Simulation summary

Crystal	Symmetry	Case	Functional	Remark	Electron affinity [eV]	measured
tetragonal ordered Ge0.5Si0.5O2(100)	P-421m	4.3 Å thick layer	PBE0@PBE	-	4.62	-
monoclinic BiSbSeTe2	C2/m	two-dimensional crystal, 2 layers thick	DFT-LDA	-	4.54	-
rhombohedral Al2NP(11-20)	R3m	3.4 Å thick layer	DFT (PBEsol)	-	3.26	-
rock-salt HK(110)	-	4.0 Å thick layer	rev-vdW-DF2	-	1.40	-
rhombohedral Br3F3Sc2	R3	two-dimensional crystal, 5 layers thick	DFT-LDA	doubtful	3.70	-
rhombohedral CdPSe3	R-3	two-dimensional crystal, number of layers: 1	rev-vdW-DF2	-	4.50	-
N4O3Si3Y2 melilite(100)	-	3.8 Å thick layer	DFT (PBEsol)	-	2.50	-
BN	P-6m2	sheet, 4 layers	DFT-LDA	doubtful	1.99	BN (cubic, F-43m): electron affinity = -0.3 eV
rhombohedral BrHg2P(11-20)	R3m	8.7 Å thick layer	PBE+D3	-	4.09	-
trigonal BaO3Sr2(10-10)	P-3m1	9.6 Å thick layer	HSE06@PBE	-	1.98	-
cubic MgO(110)	Fm-3m	13.4 Å thick layer	DFT (PBE)	-	2.45	MgO (Fm-3m): electron affinity = 1 eV
Cu2InAlSe4	P-3m1	(11-20) surface, 5.9 Å film	DFT (PBE)	-	4.50	-